Computed values

DFT (r2SCAN) run on AuPd5Sn3 [P63/mcm, hexagonal], at 7.5 GPa finished: change in volume = -4.422 %
PBEsol+DMFT run on Cu2Fe5V [I4/mmm, tetragonal] finished: largest lasting moment of a d shell in the paramagnet = 1.551 μB, largest instantaneous moment of a d shell = 2.240 μB, mass enhancement of the quasiparticles = 3.154
hybrid DFT (HSE06) run on Hf2Mo [C2/m] finished: formation energy = -0.02 eV per atom
DFT-PBEsol run on tialite (Al2O5Ti), -1.2% biaxial strain in the (001) plane finished: volume = 10.0 Å³ per atom